Relaxed structures from a DFT study of interstitial F in amorphous In-Ga-Zn oxide (In:Ga:Zn = 2:3:1)

They can include metastable forms and reference structures, such as a clean host or a free molecule. Learned potentials proposed many of the starting structures, and made any amorphous part.

A periodic cell (FGa36In24O102Zn12, charge -1), relaxed in r2SCAN:
175
Lattice="12.9499 0 0 0 12.9499 0 0 0 12.9499" pbc="T T T"
In 11.758 3.015 0.054
O 8.014 6.394 0.104
O 0.292 6.64 0.174
Zn 10.201 10.426 0.24
O 0.377 1.474 0.345
Ga 12.692 12.602 0.328
O 6.321 8.697 0.571
Zn 9.797 5.896 0.697
O 5.586 0.642 0.832
O 6.67 11.289 0.826
O 1.283 11.691 1.04
In 6.658 5.26 1.322
In 12.451 8.247 1.444
O 3.08 5.462 1.488
O 10.288 2.154 1.553
O 2.644 2.287 1.583
Ga 8.54 2.603 1.616
O 12.76 3.909 1.636
F 8.992 12.542 1.632
In 2.966 0.066 1.659
O 5.507 3.487 1.826
O 1.798 8.403 1.777
In 1.052 5.497 1.908
O 10.484 7.218 1.906
Ga 7.031 12.774 1.868
Ga 6.562 9.844 2.039
O 9.735 10.04 2.041
In 3.855 7.616 2.086
O 11.988 12.635 2.123
O 8.347 4.352 2.261
O 7.556 1.413 2.64
In 0.765 2.269 2.643
O 5.639 6.505 2.593
O 4.872 9.448 2.73
Ga 10.851 0.944 2.787
In 3.632 3.85 2.775
O 7.684 8.562 3.045
O 0.13 6.851 3.142
Ga 9.554 8.525 3.077
In 0.513 11.56 3.098
O 4.232 12.351 3.121
O 12.681 9.539 3.169
Ga 9.224 11.384 3.235
Zn 6.079 2.311 3.35
O 7.307 11.459 3.336
O 1.643 0.439 3.359
Zn 11.372 6.156 3.535
O 1.63 4.019 3.702
Ga 1.423 8.553 3.73
O 12.046 1.937 3.811
Ga 3.962 10.64 3.77
Ga 6.715 7.221 3.879
O 3.043 7.667 4.05
O 4.327 2.16 4.143
O 2.132 10.48 4.144
O 9.989 12.873 4.08
Ga 8.439 4.325 4.156
Zn 3.292 0.554 4.508
O 10.553 7.704 4.5
O 9.195 2.637 4.623
O 4.263 4.825 4.623
O 10.302 5.004 4.591
O 8.007 6.101 4.578
O 9.785 10.169 4.561
O 6.801 3.442 4.832
In 11.769 9.424 5.123
In 11.156 3.132 5.221
O 12.483 11.621 5.18
Zn 6.648 11.813 5.189
O 5.746 7.708 5.342
O 4.867 10.945 5.332
Ga 1.533 4.309 5.547
Ga 4.629 3.315 5.582
In 3.94 6.605 5.611
O 0.71 8.643 5.566
Ga 9.482 6.65 5.687
Ga 10.981 12.748 5.661
Ga 7.801 2.101 5.766
O 6.661 0.669 5.866
O 12.698 4.251 6.104
O 1.944 6.011 6.149
O 2.583 0.179 6.236
O 2.74 3.09 6.284
O 8.638 8.246 6.281
In 1.367 11.424 6.276
Ga 9.295 10.08 6.373
O 7.463 10.454 6.445
O 11.212 1.429 6.47
Ga 6.844 8.431 6.642
Ga 1.018 7.435 6.896
O 9.952 11.866 6.921
Ga 4.337 10.582 7.02
O 11.01 9.503 7.09
O 5.441 2.961 7.167
O 9.772 5.926 7.335
O 2.628 10.179 7.344
Ga 2.409 1.64 7.411
O 8.591 2.553 7.388
Zn 5.565 0.882 7.577
O 4.422 6.015 7.636
O 12.304 6.914 7.583
O 5.451 9.219 7.661
Ga 12.287 5.032 7.76
O 5.189 11.892 8.025
O 0.379 11.701 8.088
O 7.048 7.249 8.153
Zn 6.754 10.775 8.211
O 0.822 1.712 8.321
Ga 5.022 4.361 8.348
In 10.442 1.911 8.351
O 2.062 7.722 8.381
In 11.382 11.181 8.38
Ga 8.775 6.831 8.574
O 3.74 1.174 8.678
O 11.285 3.805 8.726
O 0.868 4.818 8.744
O 7.042 0.897 8.938
Ga 7.539 2.683 8.919
In 2.626 5.827 9.11
In 5.215 7.675 9.109
Ga 11.634 7.872 9.069
O 3.451 3.849 9.161
O 9.786 8.324 9.234
O 6.587 4.199 9.278
O 11.242 0.281 9.374
In 2.109 9.606 9.405
O 12.695 9.316 9.528
O 7.97 10.909 9.609
In 0.921 0.077 9.666
Zn 0.646 3.163 9.709
Zn 4.232 12.403 9.697
O 9.033 2.858 10.031
O 8.736 5.858 10.149
O 4.054 9.07 10.097
O 2.525 11.649 10.052
Ga 3.656 2.375 10.255
O 4.64 6.007 10.275
Ga 9.222 9.741 10.311
Ga 7.31 12.591 10.258
O 11.741 6.481 10.351
O 10.716 10.841 10.385
In 10.435 4.673 10.47
O 1.818 1.837 10.734
O 5.305 1.913 10.881
In 6.794 5.633 10.857
O 5.714 12.013 10.947
O 6.576 7.842 10.971
O 1.965 6.173 11.122
Ga 10.62 12.782 11.09
O 8.709 0.183 11.272
O 12.689 4.03 11.316
Ga 12.615 10.101 11.279
Ga 0.178 5.826 11.411
O 0.182 11.969 11.391
O 1.484 9.502 11.531
O 10.799 1.715 11.683
Ga 8.988 1.995 11.672
In 4.871 9.041 11.987
O 3.375 3.352 12.135
O 8.961 9.317 12.063
Zn 2.273 11.35 12.112
In 3.688 5.456 12.204
O 10.236 4.457 12.546
O 5.758 4.799 12.453
Ga 7.677 8.104 12.468
O 3.126 0.326 12.575
Ga 2.138 1.963 12.616
Zn 1.861 8.006 12.66
Ga 5.238 12.097 12.724
In 5.475 2.564 12.798
O 11.855 9.393 12.79
O 4.02 10.734 12.849
O 10.955 12.13 12.756
O 7.768 2.599 12.88
O 3.768 7.511 12.902

A periodic cell (FGa36In24O102Zn12, charge -1), relaxed in HSE06:
175
Lattice="12.9499 0 0 0 12.9499 0 0 0 12.9499" pbc="T T T"
In 11.769 3.011 0.044
O 8.018 6.409 0.127
O 0.297 6.633 0.18
Zn 10.217 10.403 0.231
O 0.39 1.465 0.327
Ga 12.704 12.601 0.319
O 6.327 8.71 0.545
Zn 9.809 5.931 0.671
O 5.613 0.646 0.813
O 6.656 11.291 0.85
O 1.281 11.684 1.045
In 6.662 5.264 1.32
O 3.063 5.454 1.501
In 12.466 8.246 1.454
O 10.291 2.167 1.556
O 2.64 2.273 1.594
Ga 8.542 2.601 1.624
O 12.79 3.89 1.613
F 8.982 12.557 1.62
In 2.934 0.057 1.665
O 5.492 3.503 1.819
O 1.795 8.396 1.788
In 1.044 5.49 1.908
O 10.494 7.245 1.903
Ga 7.028 12.782 1.875
Ga 6.547 9.834 2.026
O 9.73 10.057 2.035
In 3.844 7.603 2.098
O 12.003 12.643 2.112
O 8.328 4.342 2.267
O 7.543 1.426 2.639
In 0.768 2.27 2.643
O 5.647 6.517 2.578
O 4.863 9.441 2.725
Ga 10.868 0.95 2.772
In 3.62 3.841 2.769
O 7.679 8.576 3.038
O 0.126 6.842 3.131
Ga 9.552 8.548 3.073
In 0.506 11.554 3.101
O 4.198 12.341 3.108
O 12.679 9.54 3.176
Ga 9.218 11.398 3.225
O 7.313 11.485 3.346
O 1.622 0.435 3.356
Zn 6.086 2.359 3.357
Zn 11.354 6.183 3.532
O 1.626 4.005 3.706
Ga 1.425 8.558 3.739
O 12.047 1.954 3.798
Ga 3.95 10.633 3.764
Ga 6.717 7.228 3.869
O 4.322 2.159 4.142
O 3.043 7.663 4.056
O 2.123 10.467 4.133
O 10.012 12.877 4.058
Ga 8.447 4.331 4.156
Zn 3.275 0.553 4.498
O 10.54 7.722 4.499
O 9.791 10.181 4.546
O 9.199 2.65 4.648
O 4.244 4.813 4.619
O 10.305 5.006 4.583
O 8.016 6.113 4.554
O 6.818 3.461 4.836
In 11.767 9.429 5.127
In 11.159 3.14 5.206
O 12.491 11.628 5.189
Zn 6.64 11.823 5.194
O 5.747 7.687 5.339
O 4.849 10.95 5.326
Ga 1.522 4.307 5.545
Ga 4.579 3.305 5.584
In 3.939 6.59 5.603
O 0.688 8.613 5.562
Ga 10.98 12.763 5.647
Ga 9.463 6.67 5.68
Ga 7.797 2.123 5.779
O 6.67 0.682 5.875
O 12.695 4.24 6.115
O 1.944 6.004 6.143
O 2.563 0.187 6.235
O 2.717 3.082 6.289
O 8.62 8.265 6.258
Ga 9.287 10.093 6.349
In 1.344 11.454 6.312
O 7.456 10.459 6.448
O 11.212 1.444 6.461
Ga 6.833 8.44 6.631
Ga 1.013 7.419 6.899
O 9.943 11.884 6.893
Ga 4.322 10.582 7.011
O 5.421 2.971 7.149
O 10.996 9.54 7.076
O 9.737 5.947 7.321
Ga 2.411 1.636 7.424
O 8.583 2.55 7.409
O 2.61 10.202 7.353
Zn 5.581 0.881 7.58
O 4.421 6.016 7.631
O 12.313 6.895 7.617
O 5.43 9.216 7.647
Ga 12.31 5.012 7.778
O 5.184 11.884 8.016
O 0.347 11.714 8.109
O 7.051 7.29 8.159
Zn 6.743 10.763 8.214
In 10.437 1.929 8.334
Ga 5.019 4.361 8.331
O 0.84 1.685 8.355
O 2.067 7.709 8.377
In 11.347 11.22 8.365
Ga 8.768 6.841 8.574
O 3.751 1.175 8.679
O 11.261 3.821 8.731
O 0.89 4.793 8.747
Ga 7.539 2.685 8.942
O 7.04 0.903 8.956
In 2.629 5.823 9.126
In 5.212 7.669 9.097
Ga 11.65 7.849 9.108
O 3.464 3.853 9.17
O 9.805 8.31 9.243
O 6.58 4.203 9.263
O 11.165 0.292 9.36
In 2.121 9.58 9.413
O 12.717 9.282 9.554
O 7.964 10.9 9.612
In 0.965 0.052 9.68
Zn 0.685 3.147 9.736
Zn 4.244 12.393 9.691
O 2.541 11.623 10.044
O 9.023 2.871 10.053
O 8.713 5.858 10.143
O 4.06 9.045 10.098
Ga 3.679 2.378 10.258
O 4.629 6.016 10.273
Ga 9.234 9.741 10.299
Ga 7.317 12.587 10.261
O 11.747 6.449 10.37
O 10.723 10.841 10.359
In 10.408 4.681 10.464
O 1.865 1.816 10.741
In 6.77 5.628 10.84
O 5.324 1.949 10.891
O 6.565 7.819 10.973
O 5.721 12.035 10.952
O 1.967 6.152 11.133
Ga 10.608 12.787 11.088
O 8.705 0.183 11.28
O 12.737 4 11.332
Ga 12.636 10.095 11.279
Ga 0.182 5.796 11.432
O 0.203 11.96 11.382
O 1.504 9.492 11.534
O 10.791 1.708 11.704
Ga 8.985 1.99 11.679
In 4.861 9.011 11.988
O 8.968 9.301 12.042
Zn 2.29 11.331 12.117
O 3.385 3.352 12.156
In 3.691 5.447 12.21
O 10.293 4.492 12.533
O 5.765 4.814 12.454
Ga 7.676 8.098 12.452
O 3.139 0.313 12.597
Ga 2.158 1.955 12.621
Zn 1.861 7.988 12.666
Ga 5.243 12.096 12.728
O 10.98 12.107 12.731
In 5.49 2.567 12.806
O 11.881 9.382 12.791
O 4.042 10.72 12.824
O 7.781 2.611 12.887
O 3.769 7.493 12.919
